Simulation summary

Calculations on monoclinic C$_{5}$H$_{5}$Cl$_{3}$Ti (P2$_{1}$/m, #11) (at 1 GPa) with HSE06+D3(BJ) (remark: doubtful) yield an electron band mass of 3.59 m₀. Calculations on monoclinic ordered Mg$_{0.25}$Cd$_{0.75}$S$_{0.5}$Te$_{0.25}$Se$_{0.25}$ (Pm, #6) with PBEsol yield an electron band mass of 0.12 m₀. Calculations on Mg2HfTiN4 (P1) with PBEsol (remark: doubtful: the cells may differ in a second way, such as a distortion that only some of them made, so their differences needn't come from the stated change) yield an electron band mass of 0.43 m₀. Calculations on monoclinic C$_{4}$H$_{8}$N$_{2}$O$_{4}$ (C2/m, #12) (+2.4% shear strain between [100] and [010]) with HSE06+D3 (remark: doubtful) yield an electron band mass of 1.71 m₀. Calculations on monoclinic Mg$_{2}$SnO$_{4}$ (C2/m, #12) (-0.75% uniaxial strain along [100]) with HSE06 yield an electron band mass of 0.32 m₀. Calculations on Mg2Ta2O7 (Fd-3m) with r2SCAN yield an electron band mass of 0.53 m₀. Calculations on trigonal ordered Hf$_{0.75}$Zr$_{0.25}$S$_{1.75}$Se$_{0.25}$ (P3m1, #156) with LDA yield an electron band mass of 0.63 m₀. With SG4, we obtain for C22H18O2 (P-1) (at 2 GPa) (remark: doubtful) an electron band mass of 4.83 m₀.